Simulation summary

According to rev-vdW-DF2, Ru(EtCp)2 adsorbed on Ru(0001) precovered with 7.5 O per nm² (1.59 nm² cell) (remark: this method missed its lab check on clean surfaces) has an adsorbate binding energy (negative = attractive) of -1.32 eV and a shift in adsorption energy vs. the clean surface (positive if weaker) of 0.13 eV.
According to optB88-vdW//rev-vdW-DF2, WOI4 on tetragonal WSi2(112) with Si termination (remark: the same calculation in rev-vdW-DF2 missed its lab check; the surface itself rearranges; some starts fell apart, so it may be short-lived) has an adsorbate binding energy (negative = attractive) of -3.64 eV and an energy of formation from W(s), HI(g), H2O(g) and H2(g) of -5.17 eV.
According to HSE06-D3//r2SCAN+rVV10, MoO2Cl2 on mono-Cl-terminated Si(100)-(2×1), both dimer atoms carrying one Cl each (coverage 0.85 per nm², intact) (remark: not checked against measurements; at best metastable, as a reacted form is lower in r2SCAN+rVV10) has an electronic adsorption energy ΔE_ads, exothermic negative of -0.41 eV.
At the rev-vdW-DF2 level, HCOOH* on Mo(321) (remark: this method missed its lab check) shows an adsorbate binding energy (negative = attractive) of -1.76 eV and an E_f [H2O(g)/CH4(g)/H2(g) reference] of 0.21 eV.
According to HSE06-D3//r2SCAN+rVV10, AlCl3 adsorbed on β-Si3N4(0001) with 6.0 Cl and 6.0 NH per nm² (coverage 0.67 per nm², intact) (remark: not checked against measurements; counts from the monomer, though the vapour can be largely dimers) has an electronic adsorption energy ΔE_ads, exothermic negative of -0.61 eV.
According to ωB97M-V//r2SCAN+rVV10, CHF3 adsorbed on α-cristobalite SiO2(101) with 2.4 OSiMe3 and 2.4 OH per nm² (coverage 0.61 per nm², intact) (remark: not checked against measurements; one of several forms of this termination) has an electronic adsorption energy ΔE_ads, exothermic negative of -0.39 eV.
At the rev-vdW-DF2//r2SCAN+rVV10 level, SiMe3(NEt2) adsorbed on hydroxylated anatase TiO2(001), with 4.7 terminal OH per nm² (coverage 0.78 per nm², intact) (remark: not checked against measurements; the real surface's reconstruction is left out; at best metastable, as a reacted form is lower in r2SCAN+rVV10) shows an electronic adsorption energy ΔE_ads, exothermic negative of -0.56 eV.
According to r2SCAN+rVV10, SiPh(OMe)3 adsorbed on amorphous HfO2 with 6.7 OH per nm² (coverage 0.42 per nm², intact) (remark: not checked against measurements; one small patch, and a learned potential made the glass) has an electronic adsorption energy ΔE_ads, exothermic negative of -1.57 eV.